DFT results

| crystal | symmetry | functional | ΔH_f [eV per atom] |
|---|---|---|---|
| Al2 O6 Pb1 Sn1 | R3, no. 146 | MACE-MPA-0 (machine-learned potential) | -2.21 |